Simulation summary

We ran PBEsol on r2SCAN+rVV10 geometries on a substrate-free Hf0.5Zr0.5O2 film with a thickness of 8 cation layers, cut parallel to the (010) plane of the polar Pca21 crystal (c as the polar axis, Hf layers alternating with Zr layers, each surface carrying 2 adsorbed H2O per 27 Å²) (remark: not checked against measurements) and found that its relative energy ΔE taking the bulk m-phase (P21/c) and isolated H2O at 0 K as zero is 16.4 meV per cation.